Computed values

| crystal | symmetry | theory | density of states within about 0.2 eV of the Fermi level [states/eV per atom] | shear modulus (Hill average) [GPa] | Young's modulus (Hill average) [GPa] | Poisson's ratio (Hill average) | longitudinal speed of sound in a polycrystal [km/s] | transverse speed of sound in a polycrystal [km/s] |
|---|---|---|---|---|---|---|---|---|
| TaMoN2 | Pmma, #51 | DFT-PBEsol | 0.440 | 201.4 | 510.3 | 0.267 | 7.143 | 4.028 |